{"compound": "Ta5WAl2C4", "space_group": "P-3m1", "system": "neutral W_Ta (site 3 of 3), supercell size: 48 atoms, reference: pure elements", "method": "vdW-DF-cx", "remark": "doubtful: it includes the strain energy of another functional's geometry", "ΔEf [eV]": 1.8}
{"compound": "Ti4WAl2C3", "space_group": "R3m", "system": "neutral V_Ti (site 4 of 4), supercell size: 40 atoms, reference: pure elements", "method": "MACE-MPA-0 (machine-learned potential)", "ΔEf [eV]": 4.6}